At the GGA-PBEsol level, tetragonal La₃Cr₂N₆ (I4/mmm) shows a largest atomic moment of 0.56 μB, a magnetisation of 0.00 T, a size of the spin polarisation at Fermi level of 0.00 % and a lead of parallel spins over the best other order of -20 meV per magnetic atom.
At the r2SCAN+U+rVV10 level, rhombohedral manganese dibromide (R3m) shows a largest atomic moment of 4.53 μB, a magnetisation of 0.00 T and a lead of parallel spins over the best other order of -10.2 meV per magnetic atom. Experimentally, MnBr2 (CdI2 type, P-3m1) has an ordered moment of 5 μB (for Mn).
At the r²SCAN level, monoclinic Au₂RuO₃ (Pm) shows a largest atomic moment of 1.02 μB, a magnetisation of 0.00 T and a size of the spin polarisation at Fermi level of 2 %.
At the r²SCAN level, Hf2Nb2Mn6GaAl (P-3m1) shows a largest atomic moment of 3.03 μB, a magnetisation of 0.00 T, a size of the spin polarisation at Fermi level of 0.00 % and a lead of parallel spins over the best other order of -118 meV per magnetic atom.
According to r2SCAN+U, Y3FeO6 (Cmc21) has a largest atomic moment of 3.73 μB, a magnetisation of 0.44 T and a lead of parallel spins over the best other order of 1 meV per magnetic atom.
At the r²SCAN level, cubic CuV₂S₄ (F4̄3m) shows a largest atomic moment of 1.44 μB, a magnetisation of 0.29 T and a lead of parallel spins over the best other order of 17 meV per magnetic atom.
At the r2SCAN+U+rVV10 level, rhombohedral BiNi₃O₆ (R3) shows a largest atomic moment of 1.71 μB, a magnetisation of 0.11 T, a size of the spin polarisation at Fermi level of 100 % and a lead of parallel spins over the best other order of -7 meV per magnetic atom.
According to r²SCAN, orthorhombic La₂MgCo₄ (Cmmm) (remark: the magnetic order is undecided) has a largest atomic moment of 1.90 μB, a magnetisation of 0.53 T, a size of the spin polarisation at Fermi level of 41 % and a lead of parallel spins over the best other order of 0.0 meV per magnetic atom.